Simulation summary

Task: estimate the LDA result for orthorhombic Co3NiPtCu3Al8 [Pmm2].
Answer: calculated VBM–CBM gap 0.0 eV

Q: What does LDA give for monoclinic Li4Cd2SiGeO8 [C2] (remark: doubtful: it includes the strain energy of another functional's geometry)?
A: The E_f is -2.2 eV per atom.